First-principles data

r²SCAN predicts that the oxygen vacancy in m-HfO2 (lowest-energy structure taken separately for each charge) (remark: the supercell may bias an open shell's anisotropy; not checked against measurements) has a lowest principal value of the force dipole tensor at defect charge q = +1, Fermi level at the top of the valence band (positive when it dilates the crystal) of -4.1 eV, a middle eigenvalue of the elastic dipole tensor, charge state +1, EF at the valence band maximum (positive for lattice expansion) of -1.6 eV and a highest principal component of the elastic dipole tensor, P_max (charge state +1, Fermi level at the valence band maximum, positive for expansion of the host) of 0.1 eV.